rhombohedral CrBr3, -1% biaxial strain in the (0001) plane by vdW-DF-C09 => magnetic moment 0.75 μB/atom [observed: unstrained CrBr3 (R-3): saturation moment per atom 0.75 μB]